{"compound": "C1 La3 Te2", "space_group": "C2/c", "method": "r²SCAN+rVV10", "La–C nearest-neighbor distance [Å]": 2.49, "La–Te nearest-neighbor distance [Å]": 3.20}
{"compound": "Co1 Cu1 F6 K2", "space_group": "P4/mmm", "method": "r²SCAN+U", "Cu–F nearest-neighbor distance [Å]": 1.96, "Co–F nearest-neighbor distance [Å]": 2.03, "K–F nearest-neighbor distance [Å]": 2.81}
{"compound": "Ga4 Mg5 Sn1", "space_group": "P4/mmm", "method": "r²SCAN", "Mg–Ga nearest-neighbor distance [Å]": 2.91, "shortest Sn–Sn distance [Å]": 3.11}
{"compound": "Na3TiCl7", "space_group": "Cm", "method": "r²SCAN+rVV10", "Ti–Cl nearest-neighbor distance [Å]": 2.33, "Na–Cl nearest-neighbor distance [Å]": 2.59}
{"compound": "Au4 Ba1 Mg2 Y1", "space_group": "R-3m", "method": "r²SCAN", "Mg–Au nearest-neighbor distance [Å]": 2.79, "Y–Au nearest-neighbor distance [Å]": 2.90, "Ba–Au nearest-neighbor distance [Å]": 3.44}
{"compound": "Br5 Cl1 Cs2 Np1", "space_group": "I4mm", "method": "r²SCAN+U", "Np–Cl nearest-neighbor distance [Å]": 2.60, "Np–Br nearest-neighbor distance [Å]": 2.77, "Cs–Br nearest-neighbor distance [Å]": 3.93}
{"compound": "Nb7Co6", "space_group": "R-3m", "method": "r²SCAN", "shortest Co–Co distance [Å]": 2.42, "Nb–Co nearest-neighbor distance [Å]": 2.53, "shortest Nb–Nb distance [Å]": 2.59}
{"compound": "Cs2Ga6Ge3S14", "space_group": "P-3m1", "method": "r²SCAN+rVV10", "Ge–S nearest-neighbor distance [Å]": 2.22, "Ga–S nearest-neighbor distance [Å]": 2.28, "Cs–S nearest-neighbor distance [Å]": 3.66}
{"compound": "Sc4Pd3Zn2", "space_group": "C2/m", "method": "r²SCAN", "Pd–Zn nearest-neighbor distance [Å]": 2.65, "Sc–Pd nearest-neighbor distance [Å]": 2.65}
{"compound": "Br4 Cd1 V1", "space_group": "C2/m", "method": "r²SCAN+U+rVV10", "V–Br nearest-neighbor distance [Å]": 2.66, "Cd–Br nearest-neighbor distance [Å]": 2.76}
{"compound": "Ag4 Ba2 Ga3 Zn1", "space_group": "P-4m2", "method": "r²SCAN", "Ag–Ga nearest-neighbor distance [Å]": 2.67, "Ag–Zn nearest-neighbor distance [Å]": 2.70, "Ba–Zn nearest-neighbor distance [Å]": 3.49}
{"compound": "CsTl2AgCl4", "space_group": "Cmcm", "method": "r²SCAN+rVV10", "Ag–Cl nearest-neighbor distance [Å]": 2.58, "Tl–Cl nearest-neighbor distance [Å]": 3.07, "Cs–Cl nearest-neighbor distance [Å]": 3.46}